According to DFT (r2SCAN), nickel pyrophosphate (Ni2P2O7) (space group P-31m) has a magnetic moment of 0.0 μB per atom. According to DFT-PBE, barium titanium oxide (Ba3TiO5) (space group I4/mcm) has a magnetic moment of 0.0 μB per atom. At the DFT (r2SCAN) level, Cs2K2Ni3In5 (space group P-3m1) shows a magnetic moment of 0.0 μB per atom. According to r2SCAN+rVV10, barium copper palladium oxide (Ba2CuPdO4) (space group Amm2) has a magnetic moment of 0.0 μB per atom. According to r2SCAN+rVV10, LiSrBi intermetallic (space group Pnma) has a magnetic moment of 0.0 μB per atom. According to r2SCAN+rVV10, KGdTe4 (space group P4/nbm) has a magnetic moment of 0.0 μB per atom. At the r2SCAN+rVV10 level, Sc2OCl (space group P-3m1) shows a magnetic moment of 0.1 μB per atom. According to hybrid DFT (HSE06), ZnPdF6 (space group R-3) has a magnetic moment of 0.0 μB per atom. At the DFT-PBE level, TaBeBC (space group P-3m1) shows a magnetic moment of 0.0 μB per atom. At the hybrid DFT (HSE06) level, calcium copper sulfide (CaCu2S2) (space group P-3m1) shows a magnetic moment of 0.0 μB per atom. According to r2SCAN+rVV10, PdRhSe2I2 (space group C2/m) has a magnetic moment of 0.0 μB per atom. According to DFT (r2SCAN), Th2SbTe (space group Fm-3m) has a magnetic moment of 0.0 μB per atom.